First-principles data

| Compound | Space group | Functional | Remark | Formation energy from the elements [eV/atom] |
|---|---|---|---|---|
| ZrTiFe2Ir2Ga2 | P-4m2 | DFT-PBEsol | - | -0.60 |
| RbBiS2 (rubidium bismuth sulfide) | R3m | TM | - | -0.88 |
| Cs3VTe4 (cesium vanadium telluride) | I-43m | PET-OMAD-S (machine-learned potential) | - | -0.71 |
| CsRbMgI4 (cesium rubidium magnesium iodide) | Cmmm | WC | doubtful: it includes the strain energy of another functional's geometry | -1.48 |
| intermetallic NbIr2Cu3Al2 | P3m1 | TM | doubtful: it includes the strain energy of another functional's geometry | -0.20 |
| InScGe2O7 | C2 | revTPSS | doubtful: it includes the strain energy of another functional's geometry | -2.11 |
| intermetallic Y5CoLi4 | P4/mmm | DFT-HSE06 | doubtful: it includes the strain energy of another functional's geometry | 0.01 |
| intermetallic NbIr2Al3 | P4/mmm | DFT-PBEsol | - | -0.74 |